DFT results

gaseous Mo(EtCp)⁻, septet, anion of: (ethylcyclopentadienyl)molybdenum by ωB97M-V//ωB97X-D3(BJ) => electronic energy of the triplet relative to the septet 0.64 eV
gaseous Mo(Me-amd)⁻, septet, anion of: (N,N'-dimethylacetamidinato)molybdenum by r2SCAN-D4//ωB97X-D3(BJ) (remark: the triplet is spin-contaminated, so the true gap may differ much; a ground state's spin is unsure) => electronic energy of the triplet relative to the septet 0.67 eV